Calculated properties

With r2SCAN on r2SCAN+rVV10 geometries, we obtain for an F atom (bonded to H, and to Si of the surface) of intact adsorbed HF on bare β-Si3N4(10-10) (coverage 0.76 per nm²) (remark: at best metastable, as a reacted form is lower; less sure, as electrons probably drifted into a level that the hole pulls down) a q<sub>Bader</sub>(F) with the core hole (hole charge included) of -0.13 e and a Bader electrons gained by the adsorbate upon core-hole creation (overestimates the charge transfer) of 0.24.
Calculations on a single Hf atom adsorbed at an A-type, square-microfaceted step of Ti(0001) with transition-state theory on r2SCAN+rVV10 with PBEsol's prefactor (remark: this method missed its lab check on barriers) yield a per-path rate constant for interlayer hopping down the step at 25 °C of 3.9e-13 s⁻¹, a per-path rate constant for interlayer hopping down the step at 100 °C of 3.2e-08 s⁻¹, a per-path rate constant for interlayer hopping down the step at 250 °C of 0.013 s⁻¹ and a per-path rate constant for interlayer hopping down the step at 400 °C of 16 s⁻¹.
Calculations on a near-interface V_O–F defect in the a-Al<sub>2</sub>O<sub>3</sub>/β-Ga<sub>2</sub>O<sub>3</sub>(-201) stack (a-Al<sub>2</sub>O<sub>3</sub> side of interface 2, d = 1.0 Å) with HSE06 hybrid DFT (remark: one site in one model; a lower structure may be missing; not checked against measurements) yield a binding energy (positive if bound) relative to a free F atom (Fermi level at the VBM of β-Ga2O3) of 2.35 eV, a binding energy (positive if bound) relative to a free F atom (Fermi level at mid-gap of β-Ga2O3) of 4.45 eV and a binding energy (positive if bound) relative to a free F atom (Fermi level at the CBM of β-Ga2O3) of 6.54 eV.
Calculations on a C atom (bonded to H, N and C; one of 2 alike) of intact adsorbed pyridine on fluorinated anatase TiO<sub>2</sub>(101) surface holding 5.2 bridging and 5.2 terminal F per nm² (adsorbed at a surface density of 0.86 × 10¹⁴ per cm²) with PBEsol ΔSCF on r2SCAN+rVV10 geometries (remark: not checked against measurements) yield a ΔE<sub>B</sub>(C 1s) vs. C bonded to H, N and C in gas-phase pyridine of 0.67 eV.
With r2SCAN meta-GGA, we obtain for an Al<sub>Zn</sub> center in cubic zinc telluride (defect charge of +1) an Al displacement from the ideal lattice site of 0.00 Å.
Calculations on a Zn atom (bonded to 4 O; 3.50 Å from the defect) at interstitial H (charge -1; as H on metal; nearest metals Zn at 1.7 Å, Zn at 1.7 Å, In at 3.2 Å, In at 3.2 Å and Zn at 3.5 Å) in amorphous 2:1:2 indium-gallium-zinc oxide with HSE06 on r2SCAN geometries (remark: such values missed their lab check; a learned potential made the glass; usually not the lowest form at this charge) yield a ⁶⁷Zn quadrupolar coupling constant C_Q of 21.4 MHz.
With DD-r2SCAN, we obtain for As on Zr's site in monoclinic ZrO2 (P21/c) (net spin 1 μB at charge 0 and 0 μB at charge -1) (remark: one charge is never the lowest (negative U)) a configuration-coordinate difference ΔQ between the q = 0 and q = -1 equilibrium geometries of 2.54 amu^½ Å and a ΔR<sub>max</sub> between charge states 0 and -1 of 0.34 Å.
With HSE06 on r2SCAN+rVV10 geometries, we obtain for In<sub>2</sub>Se<sub>2</sub>Te quintuple layer of α-In<sub>2</sub>Se<sub>3</sub> type (Te-In-Se-In-Se from the top) (relaxation started from the polar configuration with the tetrahedral metal site below the octahedral one) (remark: not checked against measurements; another form is lower than the polar one) a 2D electric polarization along the upward surface normal of -9.08 pC/m and a change in electrostatic potential from the vacuum below to the vacuum above of -1.025 V.
With rev-vdW-DF2, we obtain for the AlH(CH<sub>3</sub>)<sub>2</sub>* → AlH(CH<sub>3</sub>)* + CH<sub>3</sub>* step on a mixed Al/Ni-terminated NiAl(110) slab carrying 3.7 co-adsorbed Cp per nm² (simulation cell of 1.64 nm² in the surface plane) (remark: this method missed its lab check on clean surfaces' barriers; the layer rearranges into a higher form than its reference, and a lower one may exist; the barrier may be far too high, as the path may not begin at the reactant's lowest pose) an intrinsic activation energy of the surface step, from the adsorbed reactant of 0.55 eV.
Calculations on an additional Ar atom in a-Ru<sub>50</sub>Ta<sub>50</sub> (ensemble average over cells, no zero-point contribution) with RPBE on rescaled r2SCAN geometries (remark: not checked against measurements; the chain of hops may not join up in DFT; for H in metallic glasses such barriers are mostly above the measured ones; a learned potential made the glass) yield an activation energy for permeation per atom, referenced to gaseous Ar of 9.04 eV.
With RPBE, we obtain for a single Mg atom adsorbed at an A-type, square-microfaceted step of Ir(111) an energy change on moving from the terrace to the foot of the step of -1.007 eV.
Calculations on the reaction Si3H8* → SiH3SiH2SiH2* + H* on Si-terminated tetragonal WSi2(112) precovered with 4.0 N(CH3)2 per nm² (1.24 nm² cell) with optB88-vdW//rev-vdW-DF2 (remark: not checked against measurements) yield a ΔE<sub>rxn</sub> (species adsorbed separately) of -0.60 eV.
Calculations on an O atom (bonded to 3 In; 2.76 Å from the defect) at interstitial H (charge -1; as H on metal; nearest metals In at 1.7 Å, In at 2.7 Å, In at 2.9 Å, In at 3.3 Å and In at 3.4 Å) in amorphous In-Ga-O with In:Ga = 2:1 with LAK on r2SCAN geometries (remark: such values missed their lab check; a learned potential made the glass; usually not the lowest form at this charge; includes a lasting rearrangement of the glass) yield an oxygen-17 quadrupolar coupling C_Q of 4.19 MHz.
Calculations on the reaction C3H8(g) → CH(CH3)2* + H* (dissociative adsorption; CH(CH3)2 goes to the In adatom and H to the N rest atom) at an adatom and the nearest rest atom (bare In and bare N) on clean In-adatom InN(000-1)-(2×2) surface (1.30 nm² slab cell) with r2SCAN+rVV10 yield a new C-In bond length in the product of 2.18 Å and a new H-N bond length in the product of 1.02 Å.
With r2SCAN with semicore states, we obtain for an O atom (bonded to 2 Ga and 1 Zn at 1.86 to 1.89 Å) in amorphous 1:4:1 indium-gallium-zinc oxide (pristine structure from quench run 5) (remark: such values missed their lab check; a learned potential made the glass) an oxygen-17 quadrupolar coupling C_Q of 4.98 MHz.
With r2SCAN ΔSCF on r2SCAN+rVV10 geometries, we obtain for a Ge atom (in GeH3; bonded to 3 H, and to N of the surface) of reacted GeH4 (split into GeH3 (on N) and H (on Al)) on AlN(10-10) (clean surface) (adsorbed at a surface density of 1.08 × 10¹⁴ per cm²) (remark: not checked against measurements; a 3p hole stands in for the 3d one; other products may be lower) a Ge 3d5/2 binding energy shift relative to Ge bonded to 4 H in gas-phase GeH<sub>4</sub> of -0.74 eV, an initial-state contribution to the Ge 3d5/2 core-level shift relative to Ge bonded to 4 H in gas-phase GeH<sub>4</sub> of 1.13 eV and a final-state contribution to the Ge 3d5/2 core-level shift relative to Ge bonded to 4 H in gas-phase GeH<sub>4</sub> of -1.87 eV.
Calculations on the third intermediate in the aqueous oxidation of the Si-P bond of SiH2(OH)-PH2 (a cluster model of phosphorus-doped silicon) by H2SO5 (3 further explicit waters, etchant at 1 mol/L, its parts already together, multistep oxidation; at this point: adduct after the oxidant has split) with B3LYP-D4/C-PCM yield a silicon–phosphorus separation along the bond to the leaving group of 2.682 Å.
With PBEsol ΔSCF on r2SCAN+rVV10 geometries, we obtain for an F atom (in CF; bonded to C) of reacted CF2 (split into CHFO (with OH from the slab, with no bond to the surface) and F (on Mg)) on hydroxylated MgO(111) (13.1 bridging OH/nm²) (adsorbed at a surface density of 1.09 × 10¹⁴ per cm²) (remark: not checked against measurements; other products may be lower; less sure, as electrons probably drifted into a level that the hole pulls down) a F 1s XPS chemical shift referenced to the F atom bonded to C in the free CF<sub>2</sub> molecule of -4.51 eV.
With optB86b-vdW on r2SCAN geometries, we obtain for Sn on Nb's site in NbAl3 (I4/mmm) (remark: not checked against measurements) a solution energy of Sn relative to bulk Sn and bulk Nb of 4.46 eV.
Calculations on the reaction CH<sub>3</sub>CH<sub>2</sub>OH* → CH<sub>3</sub>CHOH* + H* on Ru(0001) precovered with 1.3 DMPD per nm² (1.59 nm² cell, dmpd: 2,4-dimethylpentadienyl) with RPBE//rev-vdW-DF2 (remark: not checked against measurements) yield a ΔE<sub>rxn</sub> (species adsorbed separately) of 0.16 eV.
Calculations on a surface Cu atom (bonded to H and 9 Cu, and to Si of the adsorbate; 0.1 Å above the adsorbate-free surface's top heavy atom; one of 2 alike) beside intact adsorbed SiH2(NHtBu)2 on pristine copper (111) substrate (adsorbed at a surface density of 0.67 × 10¹⁴ per cm²) with RPBE ΔSCF on r2SCAN+rVV10 geometries (remark: its lab check passed, but had no case like this) yield a Cu 2p3/2 BE (vs. E<sub>F</sub>, one-point calibration to experiment) of 933.28 eV and a Cu 2p3/2 core-level shift with respect to the substrate line of 0.47 eV.
Calculations on a Zr atom (bonded to 6 O at 2.07 to 2.19 Å and 1 F at 2.10 Å; bonded to the added F; 2.9 Å into the orthorhombic Hf0.5Zr0.5O2 from the electrode's outer plane that the polarization points towards) at interstitial F (2.5 Å into the orthorhombic Hf0.5Zr0.5O2 from the electrode's outer plane that the polarization points towards) in a stack of orthorhombic Hf0.5Zr0.5O2 between W(001) electrodes with 6.0 more O per nm² with r2SCAN meta-GGA (remark: one small model of the interface; the stack has a lower, rebuilt form; includes a wider rearrangement of the stack) yield a ground-state net Bader charge on the zirconium atom of 2.69 e and a core-hole-induced increase in on-site electron occupation for bands within about 1 eV of E<sub>F</sub> of 0.68.
With GGA-PBEsol, we obtain for La- and H-doped o-Hf<sub>0.5</sub>Zr<sub>0.5</sub>O<sub>2</sub> (Pca2₁), La on 6.25% of cation sites and H on 3.12% of anion sites (zero pressure, single Hf<sub>15</sub>Zr<sub>15</sub>La<sub>2</sub>O<sub>62</sub>H<sub>2</sub> SQS realization, uniform (no nucleation or domain walls) switching via Pbcm with through-plane O displacement past the cations) (remark: the same calculation in r2SCAN+rVV10 missed its lab check; real films switch at far lower fields) an E<sub>c</sub> (intrinsic, max. path slope, forward) of 16.3 MV/cm and a theoretical intrinsic coercivity from the steepest slope of the polarization-reversal path, backward of 16.1 MV/cm.
With HSE06 on r2SCAN geometries, we obtain for crystalline Si<sub>3</sub>Ge (P-4m2) with 7.5×10²⁰ cm⁻³ of Be impurities at 2.08% Si-site occupancy (ordered alloy, neutral dopant supercell, mm2 site bonded to 2 Si and 2 Ge, cell not relaxed after doping (undoped r2SCAN lattice), no spin-orbit) (remark: this method missed its lab check; another form is close in energy, and other methods may prefer it) a rigid-band m*<sub>opt</sub> of the dopant-free host at matched hole concentration of 0.375 m_e and a bare plasma energy for the same number of holes in the rigid bands of the undoped host of 2.36 eV.
Calculations on the Ni(tmeda)Cl<sub>2</sub> → SiH<sub>3</sub>CH<sub>3</sub> thermal ALD cycle for NiSi on Ni/Si-terminated NiSi(010) (axes b < a < c) (doses: 10 Pa for 2 s then 100 Pa for 10 s, with 5 s purges, tmeda: tetramethylethylenediamine) with a mean-field microkinetic model on r2SCAN+rVV10//rev-vdW-DF2 (worse than guessing on published processes) (remark: this model missed its lab check; growth from the precursor alone may be false; the model has no sink for the precursor's carbon, so any that stays limits growth; some by-products' volatility is assumed; the precursor may be bound too weakly, as this method favours another spin; saturation is unsure, as dense layers rebuild the surface; self-limited growth, off the film's composition, with solid C favoured; the amount may depend on the film's assumed reach) yield a net growth per cycle (GPC) of Ni at 300 °C of 15 atoms/nm², a net growth per cycle (GPC) of Si at 300 °C of 31 atoms/nm², a net growth per cycle (GPC) of Ni at 400 °C of 18 atoms/nm² and a net growth per cycle (GPC) of Si at 400 °C of 36 atoms/nm².
Calculations on vacancy-mediated Sb diffusion in RuAl (ruthenium aluminide) (Pm-3m) (solute Sb substituted for Ru plus an Ru vacancy as the starting pair, whose minimum-energy configuration has Sb on the Al site, rich conditions bounded by the pure elements or by vacancies forming spontaneously, ignoring competing phases) with r2SCAN meta-GGA (remark: this method missed its lab check; may not be converged with the cell's size; an upper bound; diffusion in real samples may be far faster) yield a Q with thermal equilibrium vacancies (Ru-rich limit) of 3.94 eV and a Q with thermal equilibrium vacancies (Al-rich limit) of 2.52 eV.
Calculations on an Se-substituted N dangling bond with two Si back-bonds near the Si<sub>3</sub>N<sub>4</sub>/polar GaN interfaces (amorphous Si<sub>3</sub>N<sub>4</sub> on GaN(0001) (Ga face), interface no. 1, 5.4 Å from the interface into the Si<sub>3</sub>N<sub>4</sub>) with HSE06 hybrid DFT (remark: one site in one model; a metastable level; the defect moves or rebonds away from this site; this method missed its lab check) yield a +2/+1 CTL relative to the GaN VBM of 2.04 eV.
Calculations on SiCH₃ adsorbed on the Si-terminated NbSi₂(101̄2) surface pre-covered by 9.8 C nm⁻² (in-plane cell area 1.53 nm²) with RPBE//rev-vdW-DF2 (remark: the same calculation in rev-vdW-DF2 missed its lab check on clean surfaces; the surface itself rearranges; the layer rearranges into a lower form than its reference; the search may have missed a lower arrangement of the layer; may include a further rebuilding of the surface; the layer is metastable) yield a formation energy taking CH<sub>4</sub>(g), SiH<sub>4</sub>(g) and H<sub>2</sub>(g) as reference states of 1.07 eV and a change in E<sub>ads</sub> with respect to the pristine surface (positive = less strongly bound) of 1.20 eV.
Calculations on a Ca<sub>Al</sub> center in Al<sub>7</sub>BN<sub>8</sub> (Cm) (ordered alloy, Wyckoff position 4b, coordinated by 4 N at an average distance of 1.90 Å) with DD-RSH-CAM (remark: this charge state isn't settled) yield a nearest-neighbour distance d<sub>NN</sub> of Ca (neighbour: N), charge +3 of 2.14 Å, a Ca dopant offset from the lattice site at q = +3 of 1.05 Å, a nearest-neighbour distance d<sub>NN</sub> of Ca (neighbour: N), charge +2 of 2.16 Å, a Ca dopant offset from the lattice site at q = +2 of 0.89 Å, a nearest-neighbour distance d<sub>NN</sub> of Ca (neighbour: N), charge -1 of 2.15 Å and a Ca dopant offset from the lattice site at q = -1 of 0.06 Å.
With r2SCAN meta-GGA, we obtain for an ordered alloy formed by replacing 1 out of every 8 Ti atoms with Hf in TiN (titanium nitride) (Fm-3m) (neutral Ti7HfN8 cell of symmetry Fm-3m, in tension along [100], other stresses relaxed) a volume change at 1% tensile strain of 0.6 %, a volume change at 2.5% tensile strain of 1.6 %, a volume change at 5% tensile strain of 3.3 %, a volume change at 7.5% tensile strain of 5.1 %, a volume change at 10% tensile strain of 6.8 % and a volume change at 12.5% tensile strain of 8.5 %.
With r2SCAN+rVV10//rev-vdW-DF2, we obtain for the reaction NiH(tmeda)Cl* → Ni(tmeda)Cl* + H* on Ni(111) (tmeda: tetramethylethylenediamine) (remark: this method puts whole depositions too far uphill) a ΔE<sub>rxn</sub> (species adsorbed separately) of -0.01 eV.
With PBE0-D4//rev-vdW-DF2, we obtain for the sublimation Cu2(C6H6F9O3P)4(O2CCF3)2(s) → Cu2(C6H6F9O3P)4(O2CCF3)2(g) (C6H6F9O3P has SMILES FC(F)(F)COP(OCC(F)(F)F)OCC(F)(F)F) (molecular crystal, P21/c, Z = 2 (primitive cell), ordered model of the disordered structure) (remark: the same calculation in rev-vdW-DF2 missed its lab check on differences between like compounds) an electronic energy change on sublimation (no vibrational terms) of 187.9 kJ/mol, a sublimation enthalpy ΔH<sub>sub</sub> at 298 K of 182.1 kJ/mol and a D4 contribution to ΔE<sub>sub</sub> (static) of 196.5 kJ/mol.